Calculated properties

r²SCAN+U predicts that MnFe6In4SnO18 (P312) has a largest local moment of 4.30 μB, a μ_0M of 0.17 T and an energetic preference for ferromagnetism over the lowest-lying alternative ordering of -180 meV per magnetic atom.
DFT (r2SCAN) predicts that iron mononitride (P6_3mc) has a largest local moment of 3.23 μB, a μ_0M of 0.00 T and an energetic preference for ferromagnetism over the lowest-lying alternative ordering of -450 meV per magnetic atom.
r²SCAN+rVV10 gives Ni2·H2O (Pc) a largest local moment of 0.93 μB and a magnitude of the spin polarisation P at the Fermi energy of 72 %.
r²SCAN+rVV10 predicts that vanadium(IV) sulfide (I-4m2) has a largest local moment of 1.03 μB, a μ_0M of 0.22 T, a magnitude of the spin polarisation P at the Fermi energy of 99 % and an energetic preference for ferromagnetism over the lowest-lying alternative ordering of 25 meV per magnetic atom.